According to r2SCAN, Mg₅In₆Sn [Immm] has an interband ε2 (0.5 eV) of 162, an interband ε2 (0.75 eV) of 84, an interband ε2 (1 eV) of 64, an interband ε2 (1.25 eV) of 57, an interband ε2 (1.5 eV) of 46 and an interband ε2 (2 eV) of 19.